Q: What does PBE0@PBE give for the (001) facet of monoclinic ordered Hf$_{0.5}$Zr$_{0.5}$O$_{2}$ (space group #14) (film thickness 10.8 Å)?
A: The ionization potential is 8.1 eV.

Task: estimate the DFT-PBEsol result for the (11$\bar{2}$0) facet of rhombohedral ordered Mg$_{0.5}$Cd$_{0.25}$Zn$_{0.25}$O (space group #166) (film thickness 6.1 Å).
Answer: ionization potential 4.9 eV

Task: estimate the DFT (LDA) result for the (010) facet of orthorhombic cadmium monoantimonide (space group #61) (film thickness 8.3 Å).
Answer: ionization potential 4.7 eV

Q: What does DFT-PBEsol give for the (010) facet of orthorhombic Ge$_{2}$N$_{2}$O (space group #36) (film thickness 8.7 Å)?
A: The ionization potential is 6.6 eV.

Q: What does DFT-r2SCAN give for an atomically thin sheet of monoclinic ordered W$_{0.5}$Mo$_{0.5}$O$_{3}$ (space group #6) (1-layer slab) (remark: doubtful)?
A: The ionization potential is 8.5 eV.

Q: What does DFT-r2SCAN give for the (11$\bar{2}$0) facet of rhombohedral ordered In$_{0.2}$Al$_{0.8}$Sb (space group #160) (film thickness 8.9 Å)?
A: The ionization potential is 5.0 eV.

Q: What does HSE06@PBE give for the (111) facet of cubic calcium difluoride (space group #225) (film thickness 9.2 Å)?
A: The ionization potential is 9.8 eV.
When CaF2 (Fm-3m) is measured, the ionisation energy is 11.96 eV (printed as work function, counted from valence band top).

Q: What does DFT-PBE give for the (11-20) surface of ScGaO3 (space group R3c) (10.5 Å film)?
A: The ionization potential is 6.8 eV.

Task: estimate the HSE06@PBE result for the (11$\bar{2}$0) facet of trigonal AlGa$_{2}$As$_{3}$ (space group #156) (film thickness 8.1 Å).
Answer: ionization potential 5.5 eV

Task: estimate the DFT (LDA) result for an atomically thin sheet of Bi$_{6}$Te$_{6}$SeS$_{2}$.
Answer: ionization potential 5.7 eV

Q: What does DFT-PBEsol give for the (11$\bar{2}$0) facet of trigonal PtSeTe (space group #156) (film thickness 3.9 Å)?
A: The ionization potential is 4.2 eV.

Q: What does DFT (LDA) give for a sheet of PtS2 (space group P-3m1) (1 layer)?
A: The ionization potential is 6.5 eV.

Q: What does DFT-PBEsol give for the (100) facet of orthorhombic lanthanum gallium oxide (space group #62) (film thickness 8.3 Å)?
A: The ionization potential is 6.0 eV.

Task: estimate the DFT-PBEsol result for a (11$\bar{2}$0) thin film of ordered Mg$_{0.5}$Zn$_{0.5}$O (roughly 8 Å in thickness, a {110} face of the cubic parent, outermost magnesium substituted with germanium).
Answer: ionization potential 5.7 eV

Q: What does DFT-PBE give for the (110) facet of zircon lutetium vanadate (film thickness 10.0 Å)?
A: The ionization potential is 7.6 eV.

Task: estimate the DFT-PBE result for the (110) facet of sinoite (disilicon dinitride oxide) (film thickness 14.2 Å).
Answer: ionization potential 6.7 eV